the lanthanum yttrium aluminum oxide LaYAl₂O₆ (#121) (under 16 GPa pressure) was studied in GGA-PBEsol, where its volume change equals -6.506 %. CsLuMn2O6 (P-6m2) (at 1.5 GPa) was studied in GGA-PBE, where its volume change equals -1.729 %. Within GGA-PBEsol, the hafnium titanium nitride HfTiN₂ (#123) (under 5 GPa pressure) is found to have a volume change of -1.651 %. Within GGA-PBEsol, Fe₂PBr (#166) (under 3 GPa pressure) is found to have a volume change of -2.418 %. Within GGA-PBE, AlGaBN₃ (#156) (under 4 GPa pressure) is found to have a volume change of -1.813 %. the Ir-Cu compound IrCu₅ (#166) (under 6 GPa pressure) was studied in GGA-PBEsol, where its volume change equals -3.360 %. Within GGA-PBE, LiBS₂ (#160) (under 2 GPa pressure) is found to have a volume change of -3.152 %. Tl₃AsS₃ (#160) (under 1 GPa pressure) was studied in GGA-PBEsol, where its volume change equals -3.578 %. TaLi₂PO₆ (#83) (under 8 GPa pressure) was studied in GGA-PBE, where its volume change equals -3.945 %. Hf₂WSiO₈ (#156) (under 8 GPa pressure) was studied in GGA-PBEsol, where its volume change equals -7.643 %. Within GGA-PBE, the lead strontium zirconium oxide PbSrZr₂O₆ (#123) (under 3 GPa pressure) is found to have a volume change of -1.852 %. Within r²SCAN, Sn₃Ge₃As₈ (#166) (under 1 GPa pressure) is found to have a volume change of -1.579 %. Within GGA-PBE, Pb2SnTi3O9 (P4/mmm) (at 4 GPa) is found to have a volume change of -2.180 %. Within GGA-PBE, the barium scandium titanium oxide BaSc₂TiO₆ (#155) (under 5 GPa pressure) is found to have a volume change of -4.463 %. Within GGA-PBEsol, YbGeP₂ (#156) (under 1 GPa pressure) is found to have a volume change of -3.795 %. the dysprosium niobium sulfide DyNbS₄ (#119) (under 3 GPa pressure) was studied in GGA-PBEsol, where its volume change equals -6.390 %. the zinc niobium selenide ZnNb₂Se₆ (#136) (under 2 GPa pressure) was studied in GGA-PBE, where its volume change equals -2.724 %. GeZrO₃ (#87) (under 1 GPa pressure) was studied in rev-vdW-DF2, where its volume change equals -4.101 %. Within GGA-PBEsol, the gallium aluminum nitride Ga₂AlN₃ (#156) (under 16 GPa pressure) is found to have a volume change of -6.878 %. Within PBE+D3(BJ), W2S3Se (P3m1) (at 1.5 GPa) is found to have a volume change of -2.514 %. Within GGA-PBEsol, rutile TaO2 (P42/mnm) (at 3 GPa) is found to have a volume change of -1.061 %. the tin rhenium selenide SnReSe₄ (#164) (under 1.5 GPa pressure) was studied in rev-vdW-DF2, where its volume change equals -3.512 %. Within r²SCAN, Zn₂PH (#187) (under 6 GPa pressure) is found to have a volume change of -6.806 %. Within r²SCAN, Hf4CN3 (I4/mmm) (at 16 GPa) is found to have a volume change of -5.020 %. YAlO3 (R32) (at 2 GPa) was studied in GGA-PBEsol, where its volume change equals -1.092 %. GeSi₃O₈ (#115) (under 9 GPa pressure) was studied in GGA-PBE, where its volume change equals -5.720 %. ZnGeN₂ (#160) (under 3 GPa pressure) was studied in GGA-PBEsol, where its volume change equals -1.713 %. Within GGA-PBE, ZrSi₃O₈ (#160) (under 1.5 GPa pressure) is found to have a volume change of -1.266 %. Within rev-vdW-DF2, PtSiCSn (R3m) (at 4 GPa) is found to have a volume change of -2.588 %. Within GGA-PBE, the copper oxide CuO (#131) (under 6 GPa pressure) is found to have a volume change of -3.951 %. Within GGA-PBE, Al₂PBr (#166) (under 1 GPa pressure) is found to have a volume change of -2.008 %. Zn₂SeTe (#156) (under 6 GPa pressure) was studied in GGA-PBEsol, where its volume change equals -8.400 %.